Computed values

At the PET-MAD-S 1.6 (machine-learned potential) level, Pb2Ge3 in R-3m (remark: doubtful: it relaxed to a cell whose proportions differ from the given one's by over 8%) shows a compression modulus of 42 GPa.
According to GGA-PBEsol, GaAl2P2N in Imm2 has a compression modulus of 108 GPa.
According to GGA-PBEsol, WVTiC3 in P-6 has a compression modulus of 295 GPa.
According to MACE-MPA-0 (machine-learned potential), BeCuAgSnTe4 in I-4 has a compression modulus of 44 GPa.
According to GGA-PBEsol, Sc2ZnC in P63/mmc has a compression modulus of 78 GPa.
At the SevenNet-l3i5 (machine-learned potential) level, NiPtCuAl in Pmmm shows a compression modulus of 178 GPa.
At the GGA-PBEsol level, FePb2 in I4/mcm shows a compression modulus of 68 GPa.
According to DFT-LDA, La2Zn2AsSbO2 in P4mm has a compression modulus of 77 GPa.
At the EAM (force field) level, WTaAl10 in P312 shows a compression modulus of 70 GPa.
According to GGA-PBEsol, Lu2PtAl in Amm2 has a compression modulus of 90 GPa.
According to GGA-PBEsol, NbTa2W3 in P-3m1 has a compression modulus of 259 GPa.
According to PET-OMat-S (machine-learned potential), Ac2AlInTe4 in Pm has a compression modulus of 41 GPa.
According to GGA-PBEsol, Rb2K2Sr3CaAs4 in Fmm2 has a compression modulus of 19 GPa.
According to DFT-LDA, CaLaSe2 in P4/mmm has a compression modulus of 70 GPa.
At the GGA-PBEsol level, MoRuNi2 in I4/mmm shows a compression modulus of 277 GPa.
At the PET-OMat-S (machine-learned potential) level, Al4PAs2Sb in R3m shows a compression modulus of 63 GPa.
At the GGA-PBEsol level, Ti4WRu in P4/mmm shows a compression modulus of 166 GPa.
At the PET-OMat-S (machine-learned potential) level, ScHfCu2 in I4/mmm shows a compression modulus of 108 GPa.
According to rVV10, WV3S8 in P-6m2 has a compression modulus of 53 GPa.
According to GGA-PBEsol, Mg2Ge2AsP3 in C2 has a compression modulus of 66 GPa.
According to rVV10, Hf2TiS4Se2 in Cm has a compression modulus of 39 GPa.
According to GGA-PBEsol, Rb3Na3As2 in R-3m has a compression modulus of 12 GPa.
At the PET-OMAD-S (machine-learned potential) level, HfZrCS in P-6m2 shows a compression modulus of 165 GPa.
According to AM05, γ′-TiNi3 has a compression modulus of 213 GPa.
According to SevenNet-l3i5 (machine-learned potential), IrIn2 in P4/mmm (remark: doubtful: it relaxed to a cell whose proportions differ from the given one's by over 8%) has a compression modulus of 85 GPa.
According to GGA-PBEsol, ZnPt2In in Pmm2 has a compression modulus of 176 GPa.
According to PET-OMAD-S (machine-learned potential), Ti6Al3CN2 in C2/m has a compression modulus of 131 GPa.
At the PET-OMAD-S (machine-learned potential) level, Cd3SnS4 in P4/mmm shows a compression modulus of 72 GPa.
At the r²SCAN level, AuSbSn in F-43m shows a compression modulus of 74 GPa.
At the AM05 level, MgPtAs in F-43m shows a compression modulus of 110 GPa.
At the SevenNet-0 (machine-learned potential) level, CsKRbLaI6 in R3 shows a compression modulus of 7 GPa.
According to MACE-MPA-0 (machine-learned potential), SnGe4Si in Imm2 has a compression modulus of 67 GPa.